GaSb
functional: GGA-PBEsol
compression modulus: 49 GPa
experiment: bulk modulus 56 GPa (polycrystal, 298 K)

InP, under uniaxial strain of -1.5% in the [110] direction
functional: GGA-PBEsol
ρ: 4.798 g cm⁻³
mean nearest-neighbor separation: 2.536 angstrom
d_min(In–first shell): 2.536 angstrom
maximum first-shell bond length around indium: 2.544 angstrom
average lateral strain: 0.418 %
experiment: unstrained InP (cubic -43m, F-43m): density 4787 kg/m³

EuSe [Fm-3m]
functional: DFT-LDA
remark: doubtful
average DOS within approximately ±0.2 eV of the Fermi level: 0.755 states/eV per atom
spin polarization near the Fermi level: 80.88 %

trigonal RuNiBi2 [P-3m1], (0001) in-plane biaxial strain of -0.8%
functional: MACE-MPA-0 (machine-learned potential)
volume per atom: 20.1 Å³/atom